Computed values

PtPd₃Ni₄ (I4/mmm), +1.5% biaxial strain in the (001) plane / SevenNet-l3i5 (machine-learned potential) / mean atomic volume: 13 Å3/atom